Relaxed structures from a DFT study of F on O's site next to P on Si's site in HfSiO4 (I41/amd)

They can include metastable forms and reference structures, such as a clean host or a free molecule. Learned potentials proposed many of the starting structures, and made any amorphous part.

A periodic cell (FHf30O119PSi29, charge +2), relaxed in HSE06:
180
Lattice="9.8859 3.2953 8.9375 3.2953 -9.8859 -8.9375 -3.2953 9.8859 -8.9375" pbc="T T T"
O 0 1.218 -15.978
Si 0.002 0.005 -14.899
O 1.215 -3.291 -14.485
O 1.216 0.013 -13.822
Hf 3.293 -0.014 -13.405
Si -0.067 3.299 -13.396
O 3.3 -2.084 -12.989
O 3.296 2.093 -13.012
O -0.019 2.088 -12.329
O -0.022 4.512 -12.331
Si 3.295 -3.298 -11.913
Hf 0.011 0.008 -11.923
Si 3.305 3.292 -11.912
O 2.095 0.008 -11.506
O 4.523 0.009 -11.511
O -2.088 6.598 -11.508
O 4.55 3.294 -10.871
O 2.081 -3.293 -10.838
O 4.508 -3.305 -10.836
O 2.097 3.293 -10.837
Si 3.286 -6.593 -10.431
Si 3.309 0.004 -10.431
Hf -0.005 3.301 -10.425
Hf 6.593 3.293 -10.318
O 6.599 -1.226 -10.021
O 0.008 1.22 -10.007
O 6.596 1.204 -10.045
O -0.001 5.377 -10.013
O 3.273 -7.807 -9.356
O 3.278 -5.382 -9.353
O 3.309 -1.209 -9.355
O 3.315 1.218 -9.356
O 3.298 5.369 -9.354
Si 6.605 -0.005 -8.951
Hf 3.293 -3.293 -8.937
Si 0.028 0.011 -8.933
Hf 3.276 3.294 -8.926
Si -0.001 6.591 -8.938
Hf -3.277 9.884 -8.927
O 1.206 -3.285 -8.523
O 5.38 -3.309 -8.519
O 1.203 3.292 -8.523
O 5.383 3.293 -8.515
O 7.795 3.297 -8.511
O 5.365 -6.598 -7.853
O 1.236 0.006 -7.851
O 5.395 0.002 -7.873
O 7.813 0.001 -7.873
O -1.214 6.589 -7.862
O 1.211 6.592 -7.861
Hf 3.24 -6.588 -7.476
Hf 3.331 -0.001 -7.458
Si 6.591 -3.31 -7.442
Si -0.01 3.289 -7.445
Si 6.588 3.295 -7.423
Hf 3.283 6.588 -7.447
O 3.285 -4.512 -7.037
O 3.3 -2.082 -7.037
O 3.293 2.081 -7.037
O 9.893 2.086 -7.038
O 3.286 4.503 -7.035
O 6.587 -4.529 -6.366
O 6.596 -2.096 -6.368
O -0.008 2.071 -6.369
O 6.592 2.077 -6.366
O -0.006 4.5 -6.37
O 6.58 4.512 -6.366
O 0.007 8.681 -6.364
Si 3.292 -3.296 -5.962
Hf 6.603 -0.006 -5.961
Si 3.291 3.291 -5.955
Hf -0.002 6.589 -5.961
Hf 6.561 6.597 -5.962
Hf 6.405 -6.594 -5.945
Hf 0.097 0.002 -5.944
O 8.68 0 -5.551
O 8.632 6.593 -5.553
O 4.441 -6.59 -5.549
O 2.108 0.003 -5.536
O 4.524 0.001 -5.547
O 2.075 6.582 -5.543
O 4.492 6.583 -5.547
O 2.08 -3.287 -4.885
O 4.506 -3.306 -4.885
O 8.677 -3.317 -4.878
O 2.079 3.283 -4.878
O 4.503 3.291 -4.882
O 8.675 3.3 -4.89
O 2.09 9.903 -4.879
Hf 6.58 -3.288 -4.467
Si 3.326 0 -4.459
Si 9.889 0.022 -4.475
Hf 0.004 3.305 -4.47
Hf 6.59 3.295 -4.479
Si 3.285 6.562 -4.469
O 6.59 -5.394 -4.074
O 6.601 -1.216 -4.056
O -0.012 1.206 -4.058
O 6.598 1.21 -4.056
O -0.005 5.376 -4.053
O 6.578 5.379 -4.054
O 6.573 7.805 -4.056
O 9.938 -5.403 -3.468
O 3.307 -1.214 -3.39
O 9.886 -1.193 -3.397
O 3.304 1.209 -3.38
O 9.889 1.225 -3.391
O 3.289 5.362 -3.38
O 3.291 7.779 -3.393
Hf 3.293 -3.292 -2.978
Hf 9.886 -3.21 -2.992
Si -0.001 0.002 -2.967
Si 6.598 -0.001 -2.982
Hf 3.293 3.284 -2.969
Si 6.581 6.591 -2.981
Hf 3.302 9.796 -2.99
O 5.382 -3.306 -2.572
O 7.809 -3.31 -2.572
O 11.959 -3.295 -2.574
O 1.211 3.288 -2.558
O 5.378 3.29 -2.583
O 7.816 3.298 -2.586
O 5.372 9.889 -2.569
O 1.207 0.005 -1.893
O 5.387 -0.005 -1.9
O 7.808 -0.003 -1.901
O 5.373 6.592 -1.897
O 7.795 6.596 -1.903
Si 6.593 -3.307 -1.494
Hf 3.303 -0.003 -1.481
Hf 9.889 0.025 -1.479
Si 6.598 3.294 -1.538
Hf 3.291 6.561 -1.471
Si 6.588 9.893 -1.493
O 9.874 -4.503 -1.111
O 3.297 -2.082 -1.075
O 9.871 -2.073 -1.086
O 9.892 2.095 -1.068
O 3.33 2.077 -1.041
O 3.33 4.492 -1.04
O 6.59 -2.091 -0.419
O 6.604 2.09 -0.441
O 6.6 4.498 -0.441
O 6.59 8.678 -0.417
O 6.586 11.104 -0.415
Si 9.861 -3.294 -0.018
Hf 6.59 -0.028 -0.015
Si 3.322 3.284 0.042
Hf 6.585 6.615 -0.015
O 2.09 0.004 0.419
O 4.518 0.006 0.421
O 8.663 0.026 0.42
O 4.513 6.572 0.423
O 8.66 6.573 0.418
O 8.655 -3.298 1.063
O 11.072 -3.302 1.059
O 8.7 3.3 1.098
O 4.515 3.29 1.176
Hf 6.643 3.293 1.328
Si 3.303 0.005 1.495
Si 9.88 0.012 1.493
Hf 6.596 9.885 1.489
O 6.591 -1.185 1.891
O 6.571 1.278 1.936
O 6.568 5.309 1.936
O 6.588 7.771 1.89
O 9.876 -1.204 2.564
O 3.298 1.227 2.57
O 9.881 1.228 2.57
Si 6.591 0.021 2.971
Si 6.587 6.566 2.971
O 7.739 3.294 3.448
F 5.425 3.294 3.659
O 7.8 0.004 4.054
O 7.797 6.584 4.052
Hf 9.892 -0.006 4.469
P 6.744 3.293 4.568
O 9.875 2.093 4.88
O 6.642 2.104 5.47
O 8.646 3.294 7.024

A periodic cell (FHf30O119PSi29), relaxed in HSE06:
180
Lattice="9.8859 3.2953 8.9375 3.2953 -9.8859 -8.9375 -3.2953 9.8859 -8.9375" pbc="T T T"
O 0.001 1.212 -15.978
Si 0.003 -0.001 -14.902
O 1.208 -3.299 -14.483
O 1.212 0.006 -13.824
Hf 3.303 -0.025 -13.401
Si 0.008 3.297 -13.408
O 3.274 -2.098 -12.986
O 3.316 2.072 -12.991
O 0.008 2.087 -12.331
O 0.008 4.51 -12.333
Si 3.29 -3.307 -11.909
Hf 0.006 0.008 -11.929
Si 3.314 3.292 -11.921
O 2.085 -0.002 -11.501
O 4.513 -0.006 -11.482
O -2.082 6.583 -11.498
O 2.079 -3.301 -10.832
O 4.504 -3.301 -10.834
O 2.096 3.298 -10.846
O 4.523 3.31 -10.845
Si 3.294 -6.591 -10.424
Si 3.292 0.005 -10.419
Hf 0.01 3.299 -10.429
Hf 6.588 3.322 -10.427
O 6.591 -1.217 -9.998
O 0.009 1.22 -10.018
O 6.592 1.216 -10.028
O 0.009 5.376 -10.01
O 3.291 -7.803 -9.349
O 3.301 -5.379 -9.348
O 3.292 -1.208 -9.343
O 3.29 1.221 -9.348
O 3.296 5.385 -9.343
Hf 3.295 -3.293 -8.931
Si 0.006 0.01 -8.942
Si 6.592 0.015 -8.938
Hf 3.294 3.318 -8.932
Si 0.002 6.589 -8.934
O 1.22 -3.28 -8.517
O 5.383 -3.305 -8.518
O 1.209 3.295 -8.523
O 5.378 3.295 -8.529
O 7.8 3.295 -8.53
O 5.38 -6.606 -7.857
O 1.209 -0.005 -7.857
O 5.379 0.01 -7.863
O 7.804 0.005 -7.862
O -1.215 6.576 -7.862
O 1.21 6.603 -7.852
Si 6.589 3.298 -7.454
Hf 3.293 -6.592 -7.448
Si 6.597 -3.304 -7.443
Hf 3.295 0.009 -7.45
Si -0.004 3.291 -7.447
Hf 3.292 6.674 -7.416
O 3.302 -4.508 -7.032
O 3.303 -2.08 -7.031
O 3.286 2.096 -7.039
O 9.887 2.079 -7.037
O 3.289 4.535 -7.032
O 6.608 -4.52 -6.37
O 6.596 -2.088 -6.372
O -0.016 2.073 -6.375
O 6.589 2.085 -6.38
O -0.005 4.501 -6.368
O 6.588 4.513 -6.381
O -0.033 8.661 -6.379
Hf 6.59 -6.605 -5.954
Si 3.3 -3.294 -5.956
Hf 6.588 -0.001 -5.96
Si 3.286 3.315 -5.968
Hf -0.002 6.587 -5.955
Hf 6.592 6.598 -5.951
O 4.519 -6.599 -5.544
O 2.073 -0.01 -5.547
O 4.501 0.003 -5.55
O 8.671 0.004 -5.544
O 2.078 6.603 -5.53
O 4.508 6.604 -5.528
O 8.683 6.588 -5.546
O 2.088 -3.292 -4.882
O 4.515 -3.299 -4.883
O 8.675 -3.312 -4.865
O 2.074 3.294 -4.888
O 4.501 3.297 -4.896
O 8.673 3.298 -4.896
O 2.052 9.735 -4.851
Hf 6.595 -3.298 -4.463
Si 3.289 -0.005 -4.472
Si 9.883 0.012 -4.47
Hf -0.008 3.288 -4.468
Hf 6.587 3.299 -4.492
Si 3.293 6.582 -4.46
O 6.604 -5.388 -4.066
O 6.589 -1.211 -4.064
O -0.016 1.2 -4.07
O 6.587 1.216 -4.063
O 6.591 5.378 -4.06
O 6.614 7.795 -4.051
O -0.004 5.367 -4.049
O 3.291 -1.217 -3.397
O 9.886 -1.197 -3.391
O 3.285 1.208 -3.4
O 9.887 1.224 -3.397
O 3.289 5.361 -3.395
F 9.885 -5.287 -3.284
O 3.293 7.761 -3.345
Hf 3.296 -3.296 -2.979
Hf 9.883 -3.249 -2.955
Si 6.587 0.002 -2.986
Hf 3.287 3.286 -2.994
Si 6.598 6.584 -2.976
Hf 3.296 9.8 -2.952
O 5.38 -3.294 -2.562
O 7.802 -3.281 -2.554
O 11.963 -3.294 -2.557
O 1.206 3.283 -2.568
O 5.371 3.317 -2.6
O 7.808 3.322 -2.6
O 5.375 9.876 -2.544
O 1.197 -0.003 -1.911
O 5.368 -0.004 -1.92
O 7.805 -0.001 -1.918
O 5.382 6.592 -1.902
O 7.81 6.592 -1.901
Si 6.587 -3.294 -1.478
Hf 3.289 -0.006 -1.493
Hf 9.881 0.017 -1.484
Si 6.589 3.317 -1.543
Hf 3.295 6.567 -1.477
Si 6.596 9.886 -1.482
O 3.285 -2.088 -1.078
O 9.891 -2.071 -1.07
O 3.297 2.077 -1.082
O 9.88 2.094 -1.08
O 3.286 4.497 -1.079
O 9.876 -4.494 -1.043
O 6.59 2.105 -0.485
O 6.589 4.524 -0.453
O 6.585 -2.081 -0.398
O 6.594 8.675 -0.402
O 6.594 11.099 -0.411
Si 9.881 -3.277 0.018
Hf 6.586 -0.006 -0.005
Si 3.287 3.286 -0.004
Hf 6.594 6.607 0.002
O 2.072 0.006 0.412
O 4.487 -0.02 0.39
O 8.689 -0.01 0.394
O 4.512 6.58 0.415
O 8.671 6.589 0.414
O 8.67 -3.262 1.094
O 11.1 -3.285 1.084
O 4.505 3.31 1.067
O 8.674 3.319 1.067
Hf 6.59 3.322 1.371
Si 3.291 -0.013 1.484
Si 9.885 -0.005 1.488
Hf 6.592 9.881 1.497
O 6.588 1.216 1.715
O 6.589 -1.123 1.937
O 6.59 5.36 1.898
O 6.586 7.785 1.918
O 9.916 -1.216 2.563
O 3.324 1.2 2.563
O 9.855 1.208 2.565
Si 6.59 0.184 3.034
Hf 9.886 3.285 2.982
Si 6.588 6.561 2.991
O 5.417 3.177 3.404
O 7.762 3.177 3.403
P 6.59 2.298 4.003
O 7.834 -0.149 4.087
O 7.797 6.574 4.07
Hf 9.881 -0.021 4.474
O 9.865 2.071 4.884
O 6.59 2.133 5.559
Si 9.865 3.29 5.952
O 8.656 3.308 7.028
Hf 9.884 3.295 8.934

A periodic cell (FHf30O119PSi29, charge -4), relaxed in HSE06:
180
Lattice="9.8859 3.2953 8.9375 3.2953 -9.8859 -8.9375 -3.2953 9.8859 -8.9375" pbc="T T T"
O -0.015 1.199 -15.983
O 1.218 -3.325 -14.484
O 1.214 0.008 -13.828
Hf 3.313 0.007 -13.396
Si -0.037 3.293 -13.422
O 3.279 -2.08 -12.991
O 3.282 2.059 -12.992
O -0.015 2.081 -12.353
O -0.016 4.503 -12.346
Si 3.303 -3.292 -11.915
Hf 0.002 -0.001 -11.932
Si 3.241 3.291 -11.937
O 2.088 0.009 -11.499
O 4.504 -0.022 -11.489
O -2.061 6.587 -11.5
O 4.521 -3.305 -10.854
O 4.478 3.399 -10.89
O 2.12 -3.254 -10.807
O 2.071 3.226 -10.81
Hf 6.623 3.226 -10.557
Si 3.295 -6.582 -10.433
Si 3.299 0.004 -10.418
Hf 0.006 3.302 -10.433
O 6.616 -1.233 -9.977
O 0.03 1.221 -10.048
O 0.026 5.386 -10.024
O 6.609 1.198 -9.885
O 3.256 -7.811 -9.373
O 3.33 1.22 -9.35
O 3.303 -5.378 -9.342
O 3.295 -1.206 -9.342
O 3.266 5.404 -9.331
Si 0.046 0.003 -8.979
Hf 3.32 3.313 -8.954
Hf 3.301 -3.286 -8.937
Si 6.599 -0.048 -8.885
Si 0.002 6.591 -8.942
O 5.365 -3.237 -8.569
O 1.216 -3.289 -8.512
O 1.244 3.297 -8.516
O 5.357 3.269 -8.519
O 7.82 3.284 -8.501
O 5.34 -6.667 -7.919
O 1.244 0.009 -7.902
O -1.205 6.566 -7.861
O 1.209 6.607 -7.86
O 5.381 -0.057 -7.818
O 7.814 -0.049 -7.812
Hf 3.262 -6.606 -7.471
Si 6.554 -3.325 -7.467
Si 0.018 3.308 -7.457
Si 6.583 3.275 -7.469
Hf 3.283 0.005 -7.421
Hf 3.286 6.614 -7.433
O 3.284 -4.516 -7.036
O 3.303 -2.092 -7.033
O 3.3 2.091 -7.032
O 9.905 2.063 -7.024
O 3.293 4.524 -7.024
O 6.32 -4.573 -6.489
O 6.605 -2.124 -6.377
O 0.008 2.096 -6.391
O 6.586 2.068 -6.373
O 0.04 4.526 -6.389
O 6.569 4.493 -6.383
O -0.007 8.662 -6.376
Hf 6.507 -6.597 -6.001
Si 3.306 -3.304 -5.952
Si 3.287 3.303 -5.96
Si 9.887 3.285 -5.967
Hf -0.002 6.581 -5.955
Hf 6.565 6.584 -5.97
Hf 6.603 -0.032 -5.927
O 4.426 -6.65 -5.602
O 2.095 0.001 -5.557
O 4.516 0.01 -5.532
O 8.686 0.046 -5.51
O 2.078 6.606 -5.539
O 4.496 6.594 -5.533
O 8.625 6.595 -5.547
P 8.665 -4.797 -4.881
O 2.076 -3.306 -4.893
O 4.497 -3.279 -4.866
O 2.082 3.299 -4.88
O 4.506 3.298 -4.889
O 8.669 3.306 -4.899
O 2.068 9.892 -4.878
O 8.78 -2.549 -4.726
Hf 6.702 -3.319 -4.48
Si 3.287 0.003 -4.476
Hf -0.039 3.285 -4.469
Hf 6.587 3.289 -4.478
Si 3.286 6.609 -4.452
Si 9.907 -0.017 -4.443
O 6.235 -5.427 -4.059
O 6.543 -1.178 -4.061
O 0.024 5.39 -4.059
O 6.579 5.376 -4.063
O 6.58 7.804 -4.06
O 0.006 1.217 -4.028
O 6.594 1.231 -4.039
O 3.293 -1.204 -3.389
O 3.307 1.216 -3.399
O 9.892 1.246 -3.42
O 3.294 5.37 -3.405
O 3.29 7.804 -3.38
O 10.072 -1.121 -3.271
F 10.572 -5.33 -3.098
Hf 3.325 -3.29 -3.001
Hf 9.874 -3.3 -3.048
Si 0.006 -0.017 -2.98
Si 6.592 0.007 -2.972
Hf 3.294 3.296 -2.982
Si 6.586 6.591 -2.985
Hf 3.303 10.04 -2.943
O 11.989 -3.208 -2.569
O 5.382 3.285 -2.581
O 7.807 3.291 -2.577
O 5.404 9.895 -2.553
O 5.353 -3.268 -2.525
O 7.784 -3.225 -2.512
O 1.23 3.288 -2.548
O 1.246 0.011 -1.92
O 5.381 0.005 -1.894
O 7.815 -0.004 -1.91
O 5.373 6.59 -1.92
O 7.813 6.592 -1.933
Si 6.57 -3.262 -1.468
Hf 3.298 0.002 -1.495
Hf 9.907 -0.005 -1.482
Si 6.593 3.286 -1.488
Hf 3.307 6.611 -1.503
Si 6.615 9.879 -1.483
O 9.775 -4.521 -1.056
O 3.283 -2.074 -1.065
O 3.318 2.076 -1.093
O 9.936 2.088 -1.116
O 3.286 4.502 -1.08
O 9.871 -2.055 -1.019
O 6.583 4.521 -0.472
O 6.568 -2.059 -0.375
O 6.596 2.061 -0.442
O 6.602 8.66 -0.421
O 6.635 11.065 -0.379
Si 9.843 -3.313 -0.013
Hf 6.589 0.037 0.022
Si 3.306 3.283 -0.006
Hf 6.612 6.569 0.013
Hf 6.582 13.15 -0.001
O 2.082 0.001 0.413
O 4.502 -0.012 0.417
O 8.667 0.024 0.428
O 4.496 6.533 0.42
O 8.731 6.654 0.359
O 8.689 3.277 0.958
O 8.65 -3.283 1.099
O 11.068 -3.323 1.068
O 4.494 3.277 1.078
Si 3.291 -0.01 1.489
Si 9.884 0 1.494
Hf 6.593 9.827 1.511
Hf 6.677 3.353 1.627
O 6.844 5.445 1.741
O 6.598 -1.195 1.937
O 6.538 1.221 1.906
O 6.55 7.776 1.877
O 9.877 -1.221 2.559
O 3.286 1.198 2.564
O 9.898 1.204 2.566
Si 6.586 0.037 3.005
Hf 9.742 3.302 2.962
Si 6.518 6.544 3.024
O 7.845 3.297 3.228
O 5.222 3.581 3.392
O 7.862 6.688 4.013
O 7.811 0.026 4.06
Hf 9.878 0.016 4.473
O 9.91 2.073 4.881
O 6.532 2.053 5.721
O 8.762 3.141 7.11

A periodic cell (FHf30O119PSi29, charge +2), relaxed in DD-r2SCAN (26.9% exact exchange):
180
Lattice="9.8282 3.2761 8.9057 3.2761 -9.8282 -8.9057 -3.2761 9.8282 -8.9057" pbc="T T T"
O 0.001 1.213 -15.915
Si 0.003 0.005 -14.845
O 1.21 -3.272 -14.428
O 1.212 0.014 -13.776
Hf 3.275 -0.014 -13.356
Si -0.062 3.28 -13.348
O 3.284 2.08 -12.96
O 3.282 -2.07 -12.937
O -0.017 2.074 -12.288
O -0.02 4.487 -12.29
Si 3.277 -3.279 -11.869
Hf 0.011 0.008 -11.879
Si 3.288 3.274 -11.869
O 2.082 0.01 -11.46
O 4.499 0.01 -11.464
O -2.073 6.561 -11.462
O 2.068 -3.273 -10.803
O 4.485 -3.285 -10.8
O 2.084 3.275 -10.802
O 4.527 3.275 -10.835
Si 3.268 -6.554 -10.393
Si 3.291 0.005 -10.392
Hf -0.004 3.282 -10.387
Hf 6.554 3.274 -10.282
O 6.561 -1.219 -9.981
O 0.009 1.215 -9.967
O 6.559 1.199 -10.006
O -0.001 5.345 -9.972
O 3.256 -7.763 -9.325
O 3.262 -5.349 -9.322
O 3.291 -1.203 -9.325
O 3.297 1.214 -9.326
O 3.28 5.336 -9.323
Hf 3.275 -3.274 -8.904
Si 0.03 0.011 -8.9
Si 6.567 -0.004 -8.918
Hf 3.258 3.275 -8.893
Si 0 6.553 -8.905
Hf -3.258 9.827 -8.893
O 1.201 -3.266 -8.487
O 5.348 -3.289 -8.484
O 1.199 3.273 -8.488
O 5.351 3.274 -8.48
O 7.753 3.279 -8.476
O 5.335 -6.559 -7.826
O 1.231 0.006 -7.826
O 5.363 0.004 -7.848
O 7.77 0.002 -7.848
O -1.207 6.551 -7.837
O 1.207 6.554 -7.836
Hf 3.226 -6.549 -7.446
Si 6.555 -3.289 -7.415
Hf 3.311 -0.001 -7.43
Si -0.009 3.27 -7.418
Si 6.551 3.276 -7.396
Hf 3.266 6.55 -7.419
O 3.268 -4.487 -7.007
O 3.282 -2.067 -7.007
O 3.275 2.067 -7.007
O 9.836 2.073 -7.008
O 3.269 4.479 -7.005
O 6.553 -4.503 -6.346
O 6.558 -2.081 -6.349
O -0.008 2.058 -6.35
O 6.555 2.064 -6.346
O -0.005 4.476 -6.35
O 6.544 4.488 -6.346
O 0.008 8.629 -6.345
Hf 6.378 -6.555 -5.923
Si 3.275 -3.277 -5.94
Hf 0.093 0.003 -5.923
Hf 6.566 -0.005 -5.939
Si 3.273 3.272 -5.933
Hf -0.001 6.551 -5.938
Hf 6.526 6.558 -5.94
O 4.422 -6.551 -5.524
O 2.093 0.003 -5.511
O 4.5 0.001 -5.523
O 8.628 0 -5.526
O 2.063 6.545 -5.519
O 4.47 6.546 -5.523
O 8.584 6.555 -5.529
O 2.067 -3.267 -4.871
O 4.483 -3.287 -4.871
O 8.625 -3.296 -4.863
O 2.066 3.265 -4.864
O 4.48 3.272 -4.867
O 8.625 3.281 -4.875
O 2.077 9.844 -4.864
Hf 6.543 -3.268 -4.45
Si 9.833 0.022 -4.458
Hf 0.005 3.286 -4.453
Hf 6.553 3.277 -4.461
Si 3.267 6.525 -4.452
Si 3.306 0.001 -4.442
O 6.558 -5.361 -4.055
O 6.563 -1.21 -4.036
O -0.014 1.201 -4.039
O 6.561 1.206 -4.037
O -0.004 5.344 -4.034
O 6.541 5.346 -4.035
O 6.537 7.762 -4.037
O 9.873 -5.369 -3.464
O 3.289 -1.208 -3.381
O 9.83 -1.188 -3.387
O 3.285 1.204 -3.37
O 9.833 1.219 -3.382
O 3.271 5.33 -3.371
O 3.273 7.736 -3.384
Hf 3.275 -3.272 -2.966
Hf 9.829 -3.194 -2.98
Si -0.001 0.002 -2.956
Si 6.56 0 -2.97
Hf 3.276 3.266 -2.957
Si 6.544 6.554 -2.97
Hf 3.284 9.743 -2.978
O 5.35 -3.287 -2.558
O 7.766 -3.291 -2.557
O 11.889 -3.277 -2.559
O 5.346 3.272 -2.568
O 7.773 3.279 -2.571
O 5.34 9.834 -2.555
O 1.207 3.269 -2.544
O 1.201 0.005 -1.89
O 5.354 -0.004 -1.896
O 7.765 -0.002 -1.898
O 5.341 6.554 -1.893
O 7.753 6.558 -1.9
Si 6.555 -3.288 -1.487
Hf 3.284 -0.003 -1.476
Hf 9.833 0.025 -1.474
Si 6.561 3.275 -1.529
Hf 3.273 6.524 -1.466
Si 6.551 9.837 -1.487
O 9.818 -4.477 -1.103
O 3.279 -2.067 -1.066
O 9.815 -2.059 -1.078
O 9.836 2.082 -1.06
O 3.312 2.064 -1.032
O 3.312 4.468 -1.032
O 6.553 -2.076 -0.421
O 6.566 2.076 -0.441
O 6.562 4.475 -0.441
O 6.553 8.627 -0.419
O 6.548 11.042 -0.417
Si 9.806 -3.274 -0.017
Hf 6.553 -0.026 -0.015
Si 3.304 3.265 0.042
Hf 6.548 6.576 -0.014
O 2.078 0.005 0.423
O 4.495 0.006 0.425
O 8.612 0.027 0.424
O 4.489 6.535 0.427
O 8.609 6.535 0.422
O 8.605 -3.279 1.056
O 11.011 -3.283 1.052
O 8.65 3.282 1.092
O 4.491 3.271 1.169
Hf 6.605 3.275 1.328
Si 3.286 0.006 1.491
Si 9.824 0.012 1.488
Hf 6.559 9.828 1.485
O 6.554 -1.179 1.889
O 6.532 1.273 1.937
O 6.529 5.276 1.937
O 6.551 7.729 1.888
O 9.82 -1.198 2.551
O 3.282 1.221 2.558
O 9.824 1.223 2.558
Si 6.553 0.02 2.962
Si 6.549 6.529 2.962
O 7.694 3.275 3.438
F 5.391 3.275 3.638
O 7.757 0.006 4.037
O 7.754 6.545 4.035
Hf 9.836 -0.005 4.453
P 6.699 3.275 4.548
O 9.815 2.08 4.866
O 6.597 2.091 5.443
O 8.592 3.276 6.993

A periodic cell (FHf30O119PSi29), relaxed in DD-r2SCAN (26.9% exact exchange):
180
Lattice="9.8282 3.2761 8.9057 3.2761 -9.8282 -8.9057 -3.2761 9.8282 -8.9057" pbc="T T T"
O 0.001 1.204 -15.915
Si 0.003 -0.003 -14.847
O 1.203 -3.282 -14.426
O 1.207 0.004 -13.776
Hf 3.283 -0.027 -13.351
Si 0.007 3.275 -13.358
O 3.254 -2.086 -12.933
O 3.298 2.056 -12.939
O 0.007 2.071 -12.29
O 0.008 4.483 -12.291
Si 3.27 -3.29 -11.865
Hf 0.006 0.006 -11.884
Si 3.295 3.271 -11.876
O 2.071 -0.003 -11.454
O -2.068 6.542 -11.451
O 4.488 -0.008 -11.436
O 2.065 -3.285 -10.795
O 4.48 -3.284 -10.797
O 2.082 3.276 -10.81
O 4.498 3.29 -10.808
Si 3.275 -6.555 -10.385
Si 3.273 0.003 -10.38
Hf 0.01 3.278 -10.39
Hf 6.549 3.299 -10.39
O 6.553 -1.214 -9.957
O 0.008 1.212 -9.976
O 6.554 1.208 -9.987
O 0.009 5.341 -9.969
O 3.273 -7.761 -9.318
O 3.281 -5.348 -9.317
O 3.272 -1.205 -9.312
O 3.271 1.214 -9.317
O 3.276 5.35 -9.313
Hf 3.276 -3.276 -8.898
Si 0.006 0.007 -8.908
Si 6.554 0.012 -8.904
Hf 3.275 3.297 -8.898
Si 0.002 6.548 -8.9
O 1.214 -3.262 -8.48
O 5.349 -3.288 -8.481
O 1.204 3.274 -8.487
O 5.344 3.274 -8.492
O 7.757 3.274 -8.493
O 5.347 -6.57 -7.83
O 1.204 -0.007 -7.831
O 5.346 0.008 -7.837
O 7.76 0.002 -7.836
O -1.209 6.535 -7.836
O 1.205 6.562 -7.826
Hf 3.274 -6.555 -7.42
Si 6.558 -3.286 -7.415
Hf 3.276 0.007 -7.421
Si -0.004 3.27 -7.419
Si 6.551 3.277 -7.426
Hf 3.273 6.635 -7.388
O 3.282 -4.485 -7.001
O 3.284 -2.068 -7.001
O 3.266 2.081 -7.008
O 9.83 2.063 -7.006
O 3.27 4.51 -7.001
O 6.558 -2.077 -6.351
O -0.016 2.057 -6.354
O 6.551 2.069 -6.359
O 6.55 4.486 -6.36
O -0.034 8.607 -6.358
O 6.569 -4.497 -6.349
O -0.005 4.474 -6.347
Hf 6.552 -6.567 -5.93
Si 3.28 -3.276 -5.934
Hf 6.549 -0.003 -5.937
Si 3.267 3.295 -5.945
Hf -0.002 6.547 -5.932
Hf 6.553 6.557 -5.929
O 4.494 -6.563 -5.518
O 2.059 -0.012 -5.521
O 4.476 0.001 -5.524
O 8.618 0.001 -5.519
O 8.63 6.547 -5.521
O 2.064 6.562 -5.504
O 4.484 6.563 -5.502
O 2.073 -3.274 -4.867
O 4.49 -3.282 -4.867
O 2.061 3.273 -4.873
O 4.476 3.276 -4.881
O 8.621 3.276 -4.881
O 8.623 -3.296 -4.85
O 2.039 9.674 -4.835
Si 3.27 -0.007 -4.455
Si 9.826 0.009 -4.452
Hf -0.007 3.267 -4.45
Hf 6.549 3.278 -4.475
Hf 6.556 -3.281 -4.445
Si 3.274 6.543 -4.442
O 6.564 -5.357 -4.046
O 6.551 -1.207 -4.043
O -0.013 1.193 -4.049
O 6.548 1.209 -4.042
O -0.004 5.332 -4.028
O 6.553 5.343 -4.039
O 6.576 7.748 -4.03
O 3.272 -1.214 -3.387
O 9.829 -1.195 -3.381
O 3.265 1.201 -3.39
O 9.83 1.216 -3.387
O 3.27 5.326 -3.386
F 9.827 -5.263 -3.276
O 3.274 7.715 -3.334
Hf 3.277 -3.279 -2.966
Si 6.548 0 -2.973
Hf 3.268 3.265 -2.981
Si 6.559 6.543 -2.964
Hf 9.825 -3.234 -2.944
Hf 3.276 9.741 -2.94
O 1.201 3.262 -2.553
O 5.338 3.296 -2.585
O 7.764 3.301 -2.585
O 5.347 -3.276 -2.548
O 7.758 -3.266 -2.539
O 11.892 -3.278 -2.542
O 5.342 9.817 -2.529
O 1.192 -0.006 -1.907
O 5.335 -0.007 -1.915
O 7.761 -0.004 -1.914
O 5.349 6.551 -1.897
O 7.766 6.551 -1.896
Si 6.549 -3.276 -1.471
Hf 3.27 -0.009 -1.486
Hf 9.824 0.014 -1.477
Si 6.551 3.295 -1.536
Hf 3.275 6.527 -1.47
Si 6.557 9.827 -1.475
O 3.266 -2.077 -1.068
O 9.833 -2.06 -1.061
O 3.278 2.061 -1.072
O 9.822 2.078 -1.07
O 3.267 4.47 -1.069
O 9.818 -4.473 -1.037
O 6.551 2.088 -0.486
O 6.551 4.497 -0.453
O 6.546 -2.069 -0.399
O 6.556 8.62 -0.403
O 6.555 11.034 -0.411
Si 9.823 -3.261 0.018
Hf 6.548 -0.007 -0.003
Si 3.268 3.264 -0.002
Hf 6.556 6.567 0.003
Hf 6.55 13.102 -0.001
O 2.059 0.005 0.417
O 4.463 -0.023 0.395
O 8.637 -0.013 0.398
O 4.487 6.539 0.419
O 8.619 6.548 0.418
O 11.036 -3.27 1.076
O 8.618 -3.246 1.087
O 4.48 3.288 1.062
O 8.622 3.297 1.062
Hf 6.551 3.301 1.368
Si 3.273 -0.015 1.481
Si 9.827 -0.007 1.484
Hf 6.554 9.82 1.494
O 6.55 1.21 1.713
O 6.55 -1.119 1.936
O 6.551 5.325 1.896
O 6.547 7.739 1.918
O 9.859 -1.213 2.552
O 3.308 1.193 2.552
O 9.794 1.2 2.554
Si 6.552 0.184 3.026
Hf 9.828 3.265 2.974
Si 6.55 6.519 2.982
O 5.384 3.161 3.402
O 7.719 3.161 3.401
P 6.552 2.291 3.997
O 7.789 -0.152 4.071
O 7.753 6.532 4.054
Hf 9.824 -0.024 4.46
O 9.806 2.055 4.872
O 6.551 2.119 5.542
Si 9.808 3.269 5.933
O 8.604 3.288 7.001
